Q: What does r2SCAN+SOC give for antimony substituting for phosphorus (Sb_P) in MgPt5P (No. 123) (substitution level 1/4) (remark: doubtful: it includes the strain energy of another functional's geometry)?
A: The ΔE_sub is 1.61 eV.